First-principles data

Ti6O [No. 163], Si in dilute solid solution / r²SCAN (remark: it replaces Ti) / heat of solution ΔH_sol at the solubility limit: 1.78 eV / volume change: -3.3 Å³ per solute atom
LaCeGeCl2 [No. 156] / HSE06 / calculated monolayer energy gap: 0.78 eV
Cu2HgIn2S5 [No. 8], N_S defect, site 2a at 0.29 0 0.53, in the growth that favours it most / r2SCAN with HSE06 band edges / formation energy with the Fermi level at midgap: 3.01 eV
(001)-oriented Ba2NbO4 surface [No. 139], terminated by O over Ba / r²SCAN / outward displacement of the outermost O atoms relative to the slab centre: -0.10 angstrom
(101)-oriented Ca12Zn5In surface [No. 71], terminated by In over Zn and, on the other side, terminated by Zn over Ca / r²SCAN / mean surface excess energy per unit area: 0.65 J m⁻² / average of the principal surface stresses (mean of both faces, tension positive): 0.0 N/m
Ag2CdSnSe2S2 [No. 42], V_Se defect / DD-RSH-CAM (remark: further charges may be stable) / charge-state transition level (+/0) referenced to the VBM: 0.22 eV / charge-state transition level (+/0) under the CBM: 0.99 eV
(110)-oriented Rb3BP2 surface [No. 15], terminated by RbP over Rb, from the bulk band edges / HSE06 / ionisation energy: 3.2 eV
Sr2Ti2O5 [No. 74] / r²SCAN / atomic volume: 13 Å^3/atom
(100)-oriented La2Cu2In surface [No. 127], terminated by La over Cu / r²SCAN / surface energy σ: 1.2 J m⁻²
(100)-oriented SrPtCuGa2 surface [No. 129], terminated by SrPtCuGa2 over SrPtCuGa2 / r²SCAN / outward displacement of the outermost Sr atoms relative to the slab centre: -0.06 angstrom / outward displacement of the outermost Pt atoms relative to the slab centre: -0.12 angstrom / outward displacement of the outermost Cu atoms relative to the slab centre: -0.25 angstrom
elpasolite Rb2NaYF6 [Fm-3m], (110) surface, ending in half a plane of F over Rb2NaYF2, from the bulk band edges / HSE06 / electron affinity χ: 1.0 eV
BaRu2Ge2 [No. 70], Au in dilute solid solution / r²SCAN (remark: it replaces Ru; with a chemical potential of -0.4 eV for the replaced atom) / dissolution energy from the elemental solute: 0.00 eV
gallium mononitride, Li_Ga–B_Ga complex / HSE06 / complex binding energy (Fermi energy at mid-gap, energy cost of separating the pair): 0.19 eV / complex binding energy (Fermi energy at the conduction band edge, energy cost of separating the pair): 0.19 eV / complex binding energy (neutral defects, energy cost of separating the pair): 0.53 eV
ZnSc2S4 thiospinel, vanadium-for-zinc substitution / r2SCAN with HSE06 band edges (remark: further charges may be stable) / zero-phonon line for electron capture in charge state +2: 1.39 eV / Franck–Condon shift for electron capture at charge +2: 0.39 eV / average vibrational quantum for electron capture by a centre of charge +2: 44 meV / lower bound to the Huang-Rhys S factor for electron capture at a centre in charge state +2: 8.9 / classical ΔE_b for nonradiative electron capture at charge +2: 0.65 eV / free-to-bound emission peak (radiative electron capture, initial q = +2): 1.00 eV
(101)-oriented silver indium ditelluride surface [No. 122], terminated by Te over In, Te and In, from the bulk band edges / HSE06 / electron affinity χ: 4.5 eV
Ba4In2Te2Se5 [No. 127], Sn_In defect / r2SCAN+rVV10 with HSE06 band edges / ZPL energy for hole capture by the 0 charge state: 1.43 eV / E_rel (h⁺ capture at q = 0): 0.46 eV / average phonon energy for hole capture in charge state 0: 16 meV / HR factor S, lower limit (h⁺ capture, charge state 0): 28.2 / classical barrier ΔE_b for non-radiative hole capture in the 0 charge state: 0.52 eV / peak emission energy E_em for hole capture at charge 0 (if radiative): 0.97 eV